Calculated properties

crystal, case, theory, remark, defect level (+2/+1) above EV of a-InGaZnO4 [eV]
"O-vacancy defect with NH added, near the a-SiO2/a-InGaZnO4 heterointerface", 3.3 Å into the amorphous InGaZnO4 from interface 1, HSE, one site in one model; one charge is only metastable; the glass itself may hold the carrier; the passivant doesn't stay bonded at the defect; includes a wider rearrangement of the stack; an unsure charge correction; this method missed its lab check, 2.68